Simulation summary

compound	symmetry	case	theory	remark	result
CrMoCN(11-20) surface	P3m1, #156	8.4 Å thin film	DFT-PBE	doubtful	DOS within ~0.2 eV of EF 0.535 states/eV per atom
ordered Sn0.1Si0.4Ge0.5	Cm, #8	neutral silicon-site vacancy (site 1 of 2), 30-atom supercell, elemental reference states	MACE-MPA-0 (machine-learned potential)	-	formation energy E_f 0.9 eV
Si4GeC3	P-43m, #215	neutral silicon self-interstitial, cell size N_atoms = 32	RPBE+D3	-	DOS within ~0.4 eV of EF 0.076 states/eV per atom
ordered InP0.5As0.5(11-20) surface	R3m, #160	6.4 Å thin film	DFT-PBE	-	electron affinity (EA) 4.4 eV
L12 FePd3	Pm-3m, #221	-	DFT-PBEsol	-	atomic volume 14 A^3/atom
CaB6	Pm-3m, #221	strontium substitutional on calcium, 1 of 8 replaced	DFT-PBE	-	cell length a 4.154 Å; average of the 24 shortest interatomic distances from the doping site 3.062 Å; relative variation of the volume per atom 0.461 %
YCl	R-3m	-	r2SCAN+rVV10	-	DOS within ~0.2 eV of EF 1.630 states/eV per atom; average Fermi velocity 1.006 10⁵ m/s
rhombohedral BiFeO3	R3c	La substituting for Fe, 1 in 6	vdW-DF2	doubtful: it includes the strain energy of another functional's geometry	ΔE_sub -4.0 eV